{"formula": "hydroxylated wurtzite ZnO(101̄0) slab with surface densities of 3.0 terminal OH, 3.0 bridging OH and 3.0 H₂O per nm²", "case": "surface O atom (bonded to H and Zn, and to Mg of the adsorbate; accepting an H bond from O; 0.1 Å below the adsorbate-free surface's top heavy atom) beside the adsorbed product of the step O-H* + MgCp2 → O-Mg(C5H5)* + CpH, at a coverage of 0.75/nm²", "xc": "r2SCAN+rVV10", "remark": "the product may have lower forms", "O–H bond length [Å]": 0.96, "O–Zn bond length [Å]": 1.98, "O(surface)-Mg(adsorbate) bond distance [Å]": 2.15, "H···acceptor distance of the hydrogen bond accepted from O [Å]": 1.75}
{"formula": "fluorinated bixbyite In2O3(111), with 3.4 bridging F per nm²", "case": "surface O atom (bonded to H and 3 In; 0.7 Å below the adsorbate-free surface's top heavy atom) beside reacted HCl (split into Cl (on In) and H (on O)), coverage 0.56 per nm²", "xc": "r2SCAN+rVV10", "remark": "other products may be lower", "O–H bond length [Å]": 0.97, "distance from O to its nearest bonded In neighbour [Å]": 2.28, "max. O-In bond distance [Å]": 2.30}
{"formula": "hydroxylated MgO(111), with 13.1 bridging OH per nm²", "case": "surface O atom (bonded to H, and to C of the adsorbate; donating an H bond to F; 2.4 Å above the adsorbate-free surface's top heavy atom) beside reacted CF2 (split into CHFO (with OH from the slab, with no bond to the surface) and F (on Mg)), coverage 1.09 per nm²", "xc": "r2SCAN+rVV10", "remark": "other products may be lower", "O–H bond length [Å]": 1.03, "O(surface)-C(adsorbate) bond distance [Å]": 1.27, "H···F hydrogen-bond length (as donor) [Å]": 1.42}
{"formula": "α-cristobalite SiO₂(101) slab with single (Q3) silanols at a coverage of 4.9 nm⁻²", "case": "surface O atom (bonded to H and Si, and to Zr of the adsorbate; 0.1 Å above the adsorbate-free surface's top heavy atom) beside the adsorbed product of the step O-Zr(NMe2)3* + O → O-Zr(NMe2)2(NMeCH2)* + OH (earlier: Zr(NMe2)4 binds at O-H and loses NMe2 as HNMe2), at a coverage of 0.61/nm²", "xc": "r2SCAN+rVV10", "remark": "the product may have lower forms", "O–H bond length [Å]": 0.97, "O–Si bond length [Å]": 1.65, "O(surface)-Zr(adsorbate) bond distance [Å]": 2.55}
{"formula": "hydroxyl-covered monoclinic HfO₂(001) with a bridging OH density of 7.6 × 10¹⁴ cm⁻²", "case": "surface O atom (bonded to H and 2 Hf; donating an H bond to O; 0.3 Å below the adsorbate-free surface's top heavy atom) beside reacted HBr (split into Br (on Hf) and H (on O)), at a coverage of 0.95/nm²", "xc": "r2SCAN+rVV10", "remark": "other products may be lower", "O–H bond length [Å]": 1.00, "distance from O to its nearest bonded Hf neighbour [Å]": 2.10, "max. O-Hf bond distance [Å]": 2.12, "H···O hydrogen-bond length (as donor) [Å]": 1.70}
{"formula": "pristine Cu₂O(111)", "case": "O atom (bonded to H and C; donating an H bond to O) of intact adsorbed acetic acid, at a coverage of 0.81/nm²", "xc": "r2SCAN+rVV10", "remark": "another termination may be more stable; the surface is metastable, as it has a lower form; includes a rearrangement of the slab", "O–H bond length [Å]": 1.05, "O–C bond length [Å]": 1.29, "H···O hydrogen-bond length (as donor) [Å]": 1.44, "height h above the top non-H atom of the adsorbate-free slab [Å]": 2.2}
{"formula": "fluorinated anatase TiO2(101), with 5.2 terminal F and 5.2 bridging F per nm²", "case": "O atom (bonded to H and C; donating an H bond to F) of intact adsorbed acetic acid, coverage 0.86 per nm²", "xc": "r2SCAN+rVV10", "O–H bond length [Å]": 0.98, "O–C bond length [Å]": 1.31, "H···F hydrogen-bond length (as donor) [Å]": 1.67, "height h above the top non-H atom of the adsorbate-free slab [Å]": 1.9}
{"formula": "Si(111), with one Cl on each top Si atom", "case": "O atom (in H2O, which has no bond to the surface; bonded to 2 H) of reacted H2O2 (split into H2O (with no bond to the surface) and O (on Si)), coverage 0.87 per nm²", "xc": "r2SCAN+rVV10", "remark": "other products may be lower", "O–H bond length [Å]": 0.96, "height h above the top non-H atom of the adsorbate-free slab [Å]": 2.4}
{"formula": "clean hexagonal La₂O₃(0001)", "case": "O atom (in OH; bonded to H, and to 2 La of the surface; accepting an H bond from O) of reacted H2O2 (split into 2 × OH (on La)), at a coverage of 0.83/nm²", "xc": "r2SCAN+rVV10", "remark": "other products may be lower", "O–H bond length [Å]": 0.96, "distance from O to the nearest surface La atom [Å]": 2.64, "maximum O–La bond distance to the substrate [Å]": 2.66, "H···acceptor distance of the hydrogen bond accepted from O [Å]": 1.67, "height h above the top non-H atom of the adsorbate-free slab [Å]": 1.4}
{"formula": "clean p(2×2)-reconstructed Si₀.₅Ge₀.₅(100) surface with asymmetric dimers", "case": "O atom (in OH; bonded to H, and to Si and Ge of the surface) of reacted H2O2 (split into OH (on Ge and Si) and OH (on Si)), at a coverage of 0.82/nm²", "xc": "r2SCAN+rVV10", "remark": "one random arrangement of the alloy; other products may be lower", "O–H bond length [Å]": 0.97, "d(O–Si_surf) [Å]": 1.73, "d(O–Ge_surf) [Å]": 2.14, "height h above the top non-H atom of the adsorbate-free slab [Å]": 0.4}
{"formula": "surface-hydroxylated bixbyite-structured Y₂O₃(111) bearing 3.1 bridge-bonded OH per nm²", "case": "surface O atom (bonded to H and Y, and to Al of the adsorbate; 1.0 Å above the adsorbate-free surface's top heavy atom) beside the adsorbed product of the step O-H* + AlMe3 → O-AlMe2* + CH4, at a coverage of 0.52/nm²", "xc": "r2SCAN+rVV10", "remark": "the product may have lower forms", "O–H bond length [Å]": 0.96, "O–Y bond length [Å]": 2.33, "O(surface)-Al(adsorbate) bond distance [Å]": 1.85}
{"formula": "amorphous Al₂O₃ with 7.2 OH groups/nm²", "case": "surface O atom (bonded to H and Al, and to Zr of the adsorbate; 0.5 Å below the adsorbate-free surface's top heavy atom) beside reacted ZrCp(NMe2)3 (turned into C11H24N3Zr (with H from the slab, on O)), at a coverage of 0.45/nm²", "xc": "r2SCAN+rVV10", "remark": "one small patch, and a learned potential made the glass; the surface is metastable, as it has a lower form; other products may be lower", "O–H bond length [Å]": 0.96, "O–Al bond length [Å]": 1.91, "O(surface)-Zr(adsorbate) bond distance [Å]": 2.19}
{"formula": "AlN(101̄0) with coadsorbed OH and H, one on each first-layer Al and N atom, respectively", "case": "surface O atom (bonded to H and Al, and to Al of the adsorbate; donating an H bond to O; level with the adsorbate-free surface's top heavy atom) beside intact adsorbed AlMe3, at a coverage of 1.08/nm²", "xc": "r2SCAN+rVV10", "remark": "the surface is metastable, as it has a lower form", "O–H bond length [Å]": 1.00, "O–Al bond length [Å]": 1.77, "O(surface)-Al(adsorbate) bond distance [Å]": 1.91, "H···O hydrogen-bond length (as donor) [Å]": 1.66}